With r²SCAN+rVV10, we obtain for a surface O atom (bonded to Ga, Zn and In, and to Sn of the adsorbate; 1.7 Å below the adsorbate-free surface's top heavy atom) beside intact adsorbed Sn(NMe2)4 on clean amorphous InGaZnO$_4$ surface (surface coverage 0.86 nm⁻²) (remark: one small patch, and a learned potential made the glass) a bond length O-Ga of 1.96 Å, a bond length O-Zn of 1.99 Å, a bond length O-In of 2.27 Å and a bond length O-Sn (to the adsorbate) of 2.28 Å.